Computed values

* reduced-density amorphous InGaZnO₄ (ρ = 4.75 g cm⁻³), O atom (neighbours In at 2.13 Å (which has 4 O), In at 2.13 Å (5 O), Zn at 2.17 Å (4 O), In at 2.27 Å (5 O); 2.28 Å from the defect) at an O vacancy (charge +2; the missing O was bonded to 3 In and 1 Ga; nearest metals In at 2.4 Å, In at 2.6 Å, Ga at 2.7 Å, In at 3.0 Å and Zn at 3.6 Å): r2SCAN (remark: not checked against measurements; a learned potential made the glass; the structure isn't a minimum in HSE06; includes a lasting rearrangement of the glass; without the cell's charged background, about 0.2 eV higher per unit of positive charge; with the core hole its sign may differ) initial-state O 1s binding-energy shift (relative to its element's mean in the defect-free film) 0.69 eV, initial-state O 1s binding-energy shift (relative to the same atom without the defect) 0.69 eV